Computed values

Within DFT-r2SCAN, Si substituting for Te in TeO3 (R-3c) (1 in 8) is found to have a cell length a of 4.909 Å, a unit-cell parameter c of 12.97 Å, an average of the 6 shortest interatomic distances from the doping site of 1.780 Å and a volume change per atom of -1.819 %.
Within DFT-r2SCAN, Ni<sub>3</sub>Pt<sub>4</sub>Hf (C2/m, #12) is found to have a cell length a of 5.520 Å, a b lattice parameter of 5.519 Å and a unit-cell parameter c of 7.927 Å.
A manganese substitutional on scandium (Mn<sub>Sc</sub>) in NiRu<sub>3</sub>Sc<sub>2</sub> (R-3m, #166) (1 of 8 replaced) was studied in DFT-r2SCAN, where its cell length a equals 5.071 Å, its unit-cell parameter c equals 12.39 Å, its average of the 16 shortest interatomic distances from the doping site equals 2.976 Å and its volume change per atom equals -0.897 %.
Within DFT-r2SCAN, a lithium substitutional on gallium (Li<sub>Ga</sub>) in wolframite-type gallium tantalate (1 of 4 replaced) is found to have a cell length a of 4.577 Å, a b lattice parameter of 5.666 Å, a unit-cell parameter c of 4.998 Å, an average of the 6 shortest interatomic distances from the doping site of 2.099 Å and a volume change per atom of 1.897 %.
Within DFT-r2SCAN, AlCu<sub>2</sub>Hf (P6<sub>3</sub>/mmc, #194) is found to have a cell length a of 4.178 Å and a unit-cell parameter c of 7.915 Å.
An arsenic substitutional on antimony (As<sub>Sb</sub>) in GaHf<sub>6</sub>Sb<sub>2</sub> (P-62m, #189) (1 of 6 replaced) was studied in DFT-r2SCAN, where its cell length a equals 7.471 Å, its unit-cell parameter c equals 3.873 Å, its average of the 9 shortest interatomic distances from the doping site equals 2.898 Å and its volume change per atom equals -1.407 %.
Within DFT-HSE06, a selenium substitutional on magnesium (Se<sub>Mg</sub>) in cubic magnesium nitride (1 of 24 replaced) is found to have a cell length a of 9.968 Å, an average of the 4 shortest interatomic distances from the doping site of 2.266 Å and a volume change per atom of 1.452 %.
B<sub>8</sub>N<sub>3</sub>P<sub>4</sub>As (Pmm2, #25) was studied in DFT-r2SCAN, where its cell length a equals 3.018 Å, its b lattice parameter equals 6.033 Å and its unit-cell parameter c equals 8.453 Å.
Within DFT-r2SCAN, a bismuth substitutional on lead (Bi<sub>Pb</sub>) (site 2 of 2) in Pb<sub>6</sub>Se<sub>5</sub> (C2/m, #12) (1 of 18 replaced) (remark: doubtful: the cells may differ in a second way, such as a distortion that only some of them made, so their differences needn't come from the stated change) is found to have a cell length a of 7.454 Å, a b lattice parameter of 12.85 Å, a unit-cell parameter c of 7.490 Å, an average of the 5 shortest interatomic distances from the doping site of 3.111 Å and a volume change per atom of 0.655 %.
Within DFT-r2SCAN, a tungsten substitutional on bismuth (W<sub>Bi</sub>) in BiCd<sub>2</sub>YO<sub>6</sub> (R3, #146) (1 of 4 replaced) is found to have a cell length a of 5.682 Å, a unit-cell parameter c of 14.84 Å, an average of the 6 shortest interatomic distances from the doping site of 1.947 Å and a volume change per atom of -0.559 %.
A scandium substitutional on niobium (Sc<sub>Nb</sub>) in NbHf<sub>2</sub>C<sub>3</sub> (P-3m1, #164) (1 of 4 replaced) was studied in DFT-r2SCAN, where its cell length a equals 3.249 Å, its unit-cell parameter c equals 7.956 Å, its average of the 6 shortest interatomic distances from the doping site equals 2.308 Å and its volume change per atom equals 0.741 %.
ScLa<sub>2</sub> (Immm, #71) was studied in DFT-r2SCAN, where its cell length a equals 3.646 Å, its b lattice parameter equals 4.967 Å, its unit-cell parameter c equals 10.85 Å, its density ρ equals 5.455 g/cc, its average nearest-neighbor distance ⟨d<sub>NN</sub>⟩ equals 3.476 Å and its avg. distance from Sc to its 12 NNs equals 3.578 Å.